Task: estimate the SevenNet-l3i5 (machine-learned potential) result for Ba4Hf2O12SnZr (space group I4/mmm).
Answer: average volume per atom 14.9 Å^3/atom

Task: estimate the PBEsol result for ReRu3 (space group P63/mmc).
Answer: average volume per atom 13.6 Å^3/atom